Calculated properties

## ZnGeN2 in I-42d, -0.5% biaxial strain in the (001) plane
PET-OMat-S+D3(BJ) (machine-learned potential) results
strain energy: 0.406 meV per atom
average in-plane normal stress (+ tensile, − compressive): -1.155 GPa

## AgSnSb in F-43m, ε = +2.25% along [001], all other strain components zero
DFT (PBEsol) results
strain energy: 3.217 meV per atom
σ (uniaxial, tension positive): 1.897 GPa

## pyrochlore Lu2Ti2O7 in Fd-3m, +1% uniaxial strain along [001], other dimensions held
DFT (PBEsol) results
strain energy: 1.264 meV per atom
σ (uniaxial, tension positive): 3.583 GPa

## aluminum tetraoxycarbide (Al4CO4) in Cmc21, -0.5% (001) biaxial strain
PET-OMAD-S+D3(BJ) (machine-learned potential) results
strain energy: 0.437 meV per atom
average in-plane normal stress (+ tensile, − compressive): -1.120 GPa

## InSnF5 in Immm, -0.75% (001) biaxial strain
BEEF-vdW results
strain energy: 0.998 meV per atom
average in-plane normal stress (+ tensile, − compressive): -0.644 GPa

## sphalerite-type cadmium selenide, uniaxial [110] strain of +1%
DFT (r2SCAN) results
strain energy: 0.321 meV per atom
σ (uniaxial, tension positive): 0.432 GPa

## PtSi4C4Sn in P3m1, +1.5% biaxial (11-20) strain at constant perpendicular cell length
PET-OMat-S (machine-learned potential) results
strain energy: 7.214 meV per atom
average in-plane normal stress (+ tensile, − compressive): 5.784 GPa

## ordered CdS0.75Se0.125Te0.125 in R3m, uniaxial [0001] strain of +2%
PET-OMAD-S (machine-learned potential) results
strain energy: 2.131 meV per atom
σ (uniaxial, tension positive): 1.315 GPa

## Ta2O5 in C2/m, +2% biaxial strain in the (100) plane, other dimensions held
r2SCAN+D3(BJ)-ATM+SOC results
strain energy: 9.216 meV per atom
average in-plane normal stress (+ tensile, − compressive): 4.228 GPa

## BeHg3S4 in I-42m, +1% biaxial (001) strain at constant perpendicular cell length
DFT (PBEsol) results
remark: doubtful: two programs disagree under PBEsol
strain energy: 1.959 meV per atom

## zinc silicate-III, +4.5% shear deformation between [001] and [010]
PET-OMat-S+D3(BJ) (machine-learned potential) results
strain energy: 2.961 meV per atom
shear stress: 1.698 GPa

## Ba3PtO4 in I4/mmm, +1% (001) biaxial strain
DFT (PBEsol) results
strain energy: 3.438 meV per atom
average in-plane normal stress (+ tensile, − compressive): 3.061 GPa